{"compound": "FrTlCl3", "space_group": "Fm-3m", "method": "r2SCAN+D4", "E_f [eV atom⁻¹]": -1.6}
{"compound": "TiRhP", "space_group": "P-62m", "method": "PBEsol", "remark": "without LO-TO splitting", "highest phonon wavenumber at q = 0 (without LO–TO splitting) [cm^-1]": 395}
{"compound": "Cs2PdTe2", "space_group": "Immm", "method": "PET-OMAD-S (machine-learned potential)", "cell volume per atom [Å3/atom]": 37}
{"compound": "Sn2Ge5C", "space_group": "Pm", "method": "HSE06", "remark": "doubtful: it includes the strain energy of another functional's geometry", "E_f [eV atom⁻¹]": 0.4}
{"compound": "RbHgBr3", "space_group": "C2/m", "system": "(001) facet, 5.1 Å film", "method": "LDA", "theoretical E_g^dir [eV]": 3.182}
{"compound": "AuCu3-type YTl3", "space_group": "Pm-3m", "method": "r2SCAN", "N(E) within ~0.2 eV of E_F [states/eV per atom]": 0.469, "⟨v_F⟩ [10⁵ m/s]": 6.997}
{"compound": "TiV5", "space_group": "C2/m", "system": "scandium at the titanium position (Sc(Ti)), 1 in 4", "method": "r2SCAN+D3(BJ)-ATM", "ΔE_sub [eV]": 0.9}
{"compound": "Sc5Si2Bi", "space_group": "Fmmm", "system": "zinc at the silicon position (Zn(Si)), 1 in 8", "method": "r2SCAN", "unit cell dimension a [Å]": 10.43, "b lattice parameter [Å]": 10.35, "lattice constant c [Å]": 12.67, "average distance from the dopant site to its 9 nearest neighbors [Å]": 2.823, "ΔV_atom/V_atom [%]": 0.297}